According to HSE06 on r²SCAN geometries, a Ga atom (bonded to 4 O; 3.56 Å from the defect) at interstitial H (charge -1; as a hydroxyl; nearest metals Zn at 2.4 Å, Zn at 2.5 Å, In at 2.7 Å, In at 2.8 Å and Ga at 3.2 Å) in a-InGaZnO₄ (cooling rate 270 K/ps) (remark: such values missed their lab check; a learned potential made the glass; metals trap two of the electrons, and in HSE06 such forms are almost never as stable as charge +1) has a gallium-71 quadrupolar coupling C_Q of -20.5 MHz.